KLaS2 (R-3m), -1.5% uniaxial strain along [1-100]; PBEsol; calculated smallest direct gap: 2.697 eV
beta-aluminium titanate, uniaxial [001] strain of -2%; HISS; calculated smallest direct gap: 5.751 eV
ordered Mg<sub>0.25</sub>Cd<sub>0.25</sub>Zn<sub>0.5</sub>O (R3m); TASK; calculated smallest direct gap: 1.762 eV
KZn2InSe4 (I222); GW (G0W0@HSE06); calculated smallest direct gap: 3.070 eV
CsYHgBr<sub>6</sub> (P312), under 2 GPa; HSE06; calculated smallest direct gap: 3.102 eV
Cu<sub>2</sub>ZnGeSe<sub>3</sub>Te (Cm); HSEsol (remark: doubtful); calculated smallest direct gap: 0.709 eV
ordered Rb<sub>0.5</sub>K<sub>0.5</sub>Sr<sub>0.75</sub>Ca<sub>0.25</sub>Bi (Fmm2); HSE06; calculated smallest direct gap: 1.301 eV
AlB<sub>2</sub>N<sub>3</sub> (Cmc2<sub>1</sub>), biaxially strained by +3% in the (001) plane, cell otherwise fixed; B3LYP; calculated smallest direct gap: 6.187 eV